Computed values

PdAu₄Ag (P6̄m2, no. 187) (at 12 GPa) was studied in r2SCAN, where its average DOS within approximately ±0.2 eV of the Fermi level equals 0.300 states/eV per atom.

Within WC, Nb₅ZrN₆ (Cmmm, no. 65) is found to have an average volume per atom of 10.9 A^3/atom.

CuAu-ordered InGaP2 (P-4m2) was studied in PBE, where its average volume per atom equals 23.5 A^3/atom.

In₂SbBi (P2₁/m, no. 11) (+1.6% biaxial strain in the (001) plane) was studied in PET-OMAD-S (machine-learned potential), where its average volume per atom equals 28.7 A^3/atom.

Within PBEsol, Ta₂BaLi₂O₇ (I4/mmm, no. 139) (+1.5% uniaxial strain along [110], other dimensions held) is found to have an average electron effective mass of 0.42 m0.

SnSSe (Cm, no. 8) (+1.6% biaxial strain in the (001) plane) was studied in PET-OMat-S+D3(BJ) (machine-learned potential), where its average volume per atom equals 24.2 A^3/atom.

Within rVV10, TiHfN (Cmmm, no. 65) is found to have an average DOS within approximately ±0.2 eV of the Fermi level of 0.451 states/eV per atom.

Within MACE-MPA-0 (machine-learned potential), TaNaS₃ (R3m, no. 160) (at 2 GPa) is found to have an average volume per atom of 22.4 A^3/atom.